clean Cu(111), reaction RuO4 → RuO3* + O* at a full inhibitor layer of trichloro(propyl)silane (bound by Si(nPr)Cl3 → SiC3H7Cl2* + Cl*; 2.0 per nm²), 1.48 nm² surface unit cell, gas-phase pressure of 10 Pa by transition-state theory on r2SCAN+rVV10 (remark: not checked against measurements; from a constrained structure, not a true saddle; the inhibitors move aside, over an unknown barrier; the rate leaves out the wait in a deeper state, so may be far too fast; the top may be a constrained point on the way into the layer; with estimated vibrations) -> Arrhenius activation energy Ea with the adsorbed state as initial state, T = 250 °C 0.30 eV, log10 of the pre-exponential factor for the reaction from the adsorbed state in s⁻¹ at 250 °C 12.1, base-10 logarithm of the unimolecular rate constant from the adsorbed state in s⁻¹ at 250 °C 9.2, base-10 logarithm of the reverse rate coefficient in s⁻¹ at 250 °C -23.1, log10 of the reactive uptake coefficient at 250 °C -0.8
clean W(110), reaction SiPh(OMe)3 → C9H13O3Si* + H* (by C-H scission; SiPh(OMe)3 = trimethoxy(phenyl)silane), 1.13 nm² surface unit cell, gas-phase pressure of 10 Pa by transition-state theory on rev-vdW-DF2//r2SCAN+rVV10 (remark: this method missed its lab check on sticking probabilities; crowded by its periodic images; with estimated vibrations) -> Arrhenius activation energy Ea with the adsorbed state as initial state, T = 250 °C 0.77 eV, base-10 logarithm of the unimolecular rate constant from the adsorbed state in s⁻¹ at 250 °C 5.9, base-10 logarithm of the reverse rate coefficient in s⁻¹ at 250 °C 4.6, log10 of the reactive uptake coefficient at 250 °C 0.0
bare NiAl(110), reaction [C6H6N]* + HfCl4 → Cl* + [C6H6N]HfCl3 at a full inhibitor layer of aniline (bound by aniline → C6H6N* + ½ H2; 4.3 per nm²), less one molecule per cell,, 0.92 nm² cell, gas at 10 Pa by transition-state theory on rev-vdW-DF2//r2SCAN+rVV10 (remark: not checked against measurements; from a constrained structure, not a true saddle; with estimated vibrations) -> Arrhenius activation energy Ea with the adsorbed state as initial state, T = 250 °C 0.50 eV, base-10 logarithm of the unimolecular rate constant from the adsorbed state in s⁻¹ at 250 °C 8.3, base-10 logarithm of the reverse rate coefficient in s⁻¹ at 250 °C 5.6, log10 of the reactive uptake coefficient at 250 °C -4.0
a-HfO2 slab with 6.7 surface OH per nm², reaction [C2H5O]* + MoO2Cl2 → Cl* + [C2H5O]MoO2Cl at a full inhibitor layer of ethanol (bound by EtOH + OH* → C2H5O* + H2O; 5.9 per nm²), 1.19 nm² surface unit cell, gas-phase pressure of 10 Pa by transition-state theory on rev-vdW-DF2//r2SCAN+rVV10 (remark: not checked against measurements; from a constrained structure, not a true saddle; one patch of a glass that a learned potential made; the constraint may raise the top; with estimated vibrations) -> Arrhenius activation energy Ea with the adsorbed state as initial state, T = 400 °C 0.49 eV, base-10 logarithm of the unimolecular rate constant from the adsorbed state in s⁻¹ at 400 °C 8.0, log10 of the reactive uptake coefficient at 400 °C -6.0
amorphous TiO2 with 4.1 OH per nm², reaction O-H* + Ru(tmm)(CO)3 → O-Ru(CO)3(tmm·H)* (Ru(tmm)(CO)3 = tricarbonyl(trimethylenemethane)ruthenium) at a full inhibitor layer of aniline (bound by aniline + OH* → C6H6N* + H2O; 2.7 per nm²), less one molecule per cell,, 1.46 nm² cell, gas at 10 Pa by transition-state theory on optB88-vdW//r2SCAN+rVV10 (remark: not checked against measurements; an unconfirmed saddle; one patch of a glass that a learned potential made; with estimated vibrations) -> Arrhenius activation energy Ea with the adsorbed state as initial state, T = 250 °C 0.95 eV, base-10 logarithm of the unimolecular rate constant from the adsorbed state in s⁻¹ at 250 °C 3.7, base-10 logarithm of the reverse rate coefficient in s⁻¹ at 250 °C 1.9, log10 of the one-way (forward) rate per site in s⁻¹ at 250 °C, with no reverse reaction -2.0
clean Ru(0001), reaction Ta(NMe2)5 → C10H29N5Ta* + H* (by C-H scission; Ta(NMe2)5 = pentakis(dimethylamido)tantalum) at a full inhibitor layer of aniline (bound by aniline → C6H6N* + ½ H2; 1.9 per nm²), 1.57 nm² surface unit cell, gas-phase pressure of 10 Pa by transition-state theory on rev-vdW-DF2//r2SCAN+rVV10 (remark: not checked against measurements; with estimated vibrations) -> Arrhenius activation energy Ea with the adsorbed state as initial state, T = 250 °C 0.53 eV, base-10 logarithm of the unimolecular rate constant from the adsorbed state in s⁻¹ at 250 °C 4.4, log10 of the reactive uptake coefficient at 250 °C -7.5
H-passivated Si(100)-2×1 with each dimer atom bonded to one H, reaction Si-H* + B2H6 → Si-B2H5* + H2, 1.18 nm² surface unit cell, gas-phase pressure of 10 Pa by transition-state theory on optB88-vdW//r2SCAN+rVV10 (remark: r2SCAN+rVV10 missed its lab check on sticking probabilities; a lower path may exist; other bonds change too) -> Arrhenius activation energy Ea with the adsorbed state as initial state, T = 250 °C 1.44 eV, base-10 logarithm of the unimolecular rate constant from the adsorbed state in s⁻¹ at 250 °C -1.3, base-10 logarithm of the reverse rate coefficient in s⁻¹ at 250 °C 11.6, log10 of the reactive uptake coefficient at 250 °C -14.2
amorphous MoO3 slab with a surface OH density of 4.1 per nm², modeling the native oxide on molybdenum, reaction O-H* + Hf(NMe2)4 → O-Hf(NMe2)3* + HNMe2 (Hf(NMe2)4 = tetrakis(dimethylamido)hafnium) at a full inhibitor layer of (dimethylamino)trimethylsilane (bound by SiMe3(NMe2) + H* → SiC3H9* + C2H7N; 2.7 per nm²), 1.46 nm² surface unit cell, gas-phase pressure of 10 Pa by transition-state theory on optB88-vdW//r2SCAN+rVV10 (remark: not checked against measurements; a surface atom is drawn up, over an unknown barrier; from a constrained structure, not a true saddle; may be too low, as electrons probably enter the slab's coarsely sampled conduction band; one patch of a glass that a learned potential made; the top may be a constrained point on the way into the layer; with estimated vibrations) -> Arrhenius activation energy Ea with the adsorbed state as initial state, T = 250 °C 0.85 eV, base-10 logarithm of the unimolecular rate constant from the adsorbed state in s⁻¹ at 250 °C 3.6, base-10 logarithm of the reverse rate coefficient in s⁻¹ at 250 °C -1.0, log10 of the reactive uptake coefficient at 250 °C -6.3
a-SiO2 slab with 4.1 surface OH per nm², reaction Ru(tmm)(CO)3 → Ru(tmm)(CO)2* + CO (Ru(tmm)(CO)3 = tricarbonyl(trimethylenemethane)ruthenium) at a full inhibitor layer of (dimethylamino)trimethylsilane (bound by SiMe3(NMe2) + H* → SiC3H9* + C2H7N; 2.8 per nm²), 1.45 nm² surface unit cell, gas-phase pressure of 10 Pa by transition-state theory on rev-vdW-DF2//r2SCAN+rVV10 (remark: not checked against measurements; from a constrained structure, not a true saddle; one patch of a glass that a learned potential made; the slab has a lower form; with estimated vibrations) -> Arrhenius activation energy Ea with the adsorbed state as initial state, T = 250 °C 3.52 eV, base-10 logarithm of the unimolecular rate constant from the adsorbed state in s⁻¹ at 250 °C -22.0, log10 of the reactive uptake coefficient at 250 °C -36.2
β-Si3N4(0001) surface with OH and NH densities of 6.0 and 6.0 nm⁻², respectively, reaction O-H* + Ru(PhEt)(Et-chd) → O-Ru(PhEt)(Et-chd·H)* (Ru(PhEt)(Et-chd) = (1-ethyl-1,4-cyclohexadiene)(ethylbenzene)ruthenium), 1.50 nm² surface unit cell, gas-phase pressure of 10 Pa by transition-state theory on HSE06-D3(BJ)//r2SCAN+rVV10 (remark: r2SCAN+rVV10 missed its lab check on sticking probabilities; a lower path may exist; the slab has a lower form) -> Arrhenius activation energy Ea with the adsorbed state as initial state, T = 250 °C 1.12 eV, base-10 logarithm of the unimolecular rate constant from the adsorbed state in s⁻¹ at 250 °C 1.3, base-10 logarithm of the reverse rate coefficient in s⁻¹ at 250 °C 9.7, log10 of the one-way (forward) rate per site in s⁻¹ at 250 °C, with no reverse reaction -4.9
clean Mo(110), reaction Mo(CO)6 → Mo(CO)5* + CO* at a full inhibitor layer of butanal (bound by butanal → C4H7O* + ½ H2; 5.9 per nm²), less one molecule per cell,, 1.54 nm² surface unit cell, gas-phase pressure of 10 Pa by transition-state theory on rev-vdW-DF2//r2SCAN+rVV10 (remark: not checked against measurements; with estimated vibrations) -> Arrhenius activation energy Ea with the adsorbed state as initial state, T = 250 °C 1.81 eV, base-10 logarithm of the unimolecular rate constant from the adsorbed state in s⁻¹ at 250 °C -8.5, base-10 logarithm of the reverse rate coefficient in s⁻¹ at 250 °C -7.0, log10 of the reactive uptake coefficient at 250 °C -23.0
amorphous Al2O3 with 7.2 OH per nm², reaction O-H* + HfCpCl3 → O-Hf(C5H5)Cl2* + HCl (HfCpCl3 = trichloro(cyclopentadienyl)hafnium), 1.11 nm² cell, gas at 10 Pa by transition-state theory on r2SCAN+rVV10 (remark: this method missed its lab check on sticking probabilities; a higher saddle may lie on the way; a lower path may exist; includes a surface proton's move; one patch of a glass that a learned potential made; other bonds change too; the slab has a lower form; with estimated vibrations) -> Arrhenius activation energy Ea with the adsorbed state as initial state, T = 250 °C 0.81 eV, log10 of the pre-exponential factor for the reaction from the adsorbed state in s⁻¹ at 250 °C 13.5, base-10 logarithm of the unimolecular rate constant from the adsorbed state in s⁻¹ at 250 °C 5.6
a-Ta2O5 slab with 4.7 surface OH per nm², reaction O-H* + Ru(tmm)(CO)3 → O-Ru(CO)3(tmm·H)* (Ru(tmm)(CO)3 = tricarbonyl(trimethylenemethane)ruthenium) at a full inhibitor layer of acetylacetone (enol) (bound by Hacac + OH* → C5H7O2* + H2O; 3.1 per nm²), 1.27 nm² surface unit cell, gas-phase pressure of 10 Pa by transition-state theory on rev-vdW-DF2//r2SCAN+rVV10 (remark: not checked against measurements; one patch of a glass that a learned potential made; the slab has a lower form; with estimated vibrations) -> Arrhenius activation energy Ea with the adsorbed state as initial state, T = 250 °C 1.80 eV, base-10 logarithm of the unimolecular rate constant from the adsorbed state in s⁻¹ at 250 °C -4.4, base-10 logarithm of the reverse rate coefficient in s⁻¹ at 250 °C 4.9, log10 of the one-way (forward) rate per site in s⁻¹ at 250 °C, with no reverse reaction -12.8
model native oxide of W: a-WO3, 4.1 OH nm⁻², reaction Ru(tmm)(CO)3 → Ru(tmm)(CO)2* + CO (Ru(tmm)(CO)3 = tricarbonyl(trimethylenemethane)ruthenium) at a full inhibitor layer of acetic acid (bound by AcOH + OH* → C2H3O2* + H2O; 3.4 per nm²), 1.46 nm² surface unit cell, gas-phase pressure of 10 Pa by transition-state theory on r2SCAN+rVV10 (remark: not checked against measurements; from a constrained structure, not a true saddle; one patch of a glass that a learned potential made; with estimated vibrations) -> Arrhenius activation energy Ea with the adsorbed state as initial state, T = 250 °C 1.57 eV, log10 of the pre-exponential factor for the reaction from the adsorbed state in s⁻¹ at 250 °C 13.0, base-10 logarithm of the unimolecular rate constant from the adsorbed state in s⁻¹ at 250 °C -2.1, base-10 logarithm of the reverse rate coefficient in s⁻¹ at 250 °C 9.2, log10 of the reactive uptake coefficient at 250 °C -14.3
amorphous Si2N2O surface terminated with 1.7 NH2, 3.4 OH and 3.4 NH groups per nm², reaction O-H* + GeH4 → O-GeH3* + H2, 1.18 nm² surface unit cell, gas-phase pressure of 10 Pa by transition-state theory on optB88-vdW//r2SCAN+rVV10 (remark: r2SCAN+rVV10 missed its lab check on sticking probabilities; its edge-sharing tetrahedra may be unusually reactive; one patch of a glass that a learned potential made; the slab has a lower form) -> Arrhenius activation energy Ea with the adsorbed state as initial state, T = 250 °C 1.38 eV, base-10 logarithm of the unimolecular rate constant from the adsorbed state in s⁻¹ at 250 °C -2.2, base-10 logarithm of the reverse rate coefficient in s⁻¹ at 250 °C -4.7, log10 of the reactive uptake coefficient at 250 °C -14.2
Co native oxide surface model: wurtzite CoO(0001), 5.7 OH/nm², all bridging, reaction O-H* + HfCl4 → O-HfCl3* + HCl at a full inhibitor layer of acetic acid (bound by AcOH + OH* → C2H3O2* + H2O; 5.7 per nm²), less one molecule per cell,, 1.40 nm² surface unit cell, gas-phase pressure of 10 Pa by transition-state theory on HSE06-D3(BJ)//r2SCAN+rVV10 (remark: not checked against measurements; from a constrained structure, not a true saddle; the products lie above the transition state; with estimated vibrations) -> Arrhenius activation energy Ea with the adsorbed state as initial state, T = 250 °C 0.94 eV, base-10 logarithm of the unimolecular rate constant from the adsorbed state in s⁻¹ at 250 °C 4.0, log10 of the reactive uptake coefficient at 250 °C 0.0
bare TiN(100), reaction RuCp2 → C10H9Ru* + H* (by C-H scission, on the surface's metal atoms; RuCp2 = bis(cyclopentadienyl)ruthenium) at a full inhibitor layer of butanethiol (bound by BuSH → C4H9S* + ½ H2; 5.6 per nm²), 1.78 nm² cell, gas at 10 Pa by transition-state theory on r2SCAN+rVV10 (remark: not checked against measurements; from a constrained structure, not a true saddle; the inhibitors move aside, over an unknown barrier; the reference layer relaxed to a lower form; with estimated vibrations) -> Arrhenius activation energy Ea with the adsorbed state as initial state, T = 250 °C 5.83 eV, log10 of the pre-exponential factor for the reaction from the adsorbed state in s⁻¹ at 250 °C 12.8, base-10 logarithm of the unimolecular rate constant from the adsorbed state in s⁻¹ at 250 °C -43.4, log10 of the reactive uptake coefficient at 250 °C -56.3
bare Rh(111), reaction HfCl4 → HfCl3* + Cl*, 0.99 nm² cell, gas at 10 Pa by transition-state theory on rev-vdW-DF2//r2SCAN+rVV10 (remark: this method missed its lab check on sticking probabilities; its electronic state is in doubt; r2SCAN+rVV10's magnetism here may be an artefact) -> Arrhenius activation energy Ea with the adsorbed state as initial state, T = 250 °C 0.19 eV, base-10 logarithm of the unimolecular rate constant from the adsorbed state in s⁻¹ at 250 °C 10.9, base-10 logarithm of the reverse rate coefficient in s⁻¹ at 250 °C 11.2, log10 of the one-way (forward) rate per site in s⁻¹ at 250 °C, with no reverse reaction 4.1
Cu2O(100) with 5.6 bridging OH per 100 Å² (model for the native oxide on copper), reaction Ru(tmm)(CO)3 → Ru(tmm)(CO)2* + CO (Ru(tmm)(CO)3 = tricarbonyl(trimethylenemethane)ruthenium) at a full inhibitor layer of bis(dimethylamino)dimethylsilane (bound by SiMe2(NMe2)2 + H* → SiC4H12N* + C2H7N; 1.4 per nm²), less one molecule per cell,, 1.43 nm² surface unit cell, gas-phase pressure of 10 Pa by transition-state theory on rev-vdW-DF2//r2SCAN+rVV10 (remark: not checked against measurements; an unconfirmed saddle; with estimated vibrations) -> Arrhenius activation energy Ea with the adsorbed state as initial state, T = 250 °C 1.30 eV, base-10 logarithm of the unimolecular rate constant from the adsorbed state in s⁻¹ at 250 °C 0.4, base-10 logarithm of the reverse rate coefficient in s⁻¹ at 250 °C 8.4, log10 of the reactive uptake coefficient at 250 °C -12.7